Calculations on an O atom (bonded to 1 Ga and 2 Zn; 2.69 Å from the defect) at an O vacancy holding two H (charge 0; as two H on metals; the missing O was bonded to 2 In, 1 Ga and 1 Zn; nearest metals Ga at 1.7 Å, Zn at 2.0 Å, In at 2.2 Å, In at 2.6 Å and Zn at 3.3 Å) in a-InGaZnO4 obtained at a quenching rate of 3 K ps⁻¹ with r2SCAN meta-GGA (remark: such values missed their lab check; a learned potential made the glass) yield a ¹⁷O quadrupolar coupling constant C_Q of 5.91 MHz and a quadrupolar asymmetry parameter ηQ of 0.23.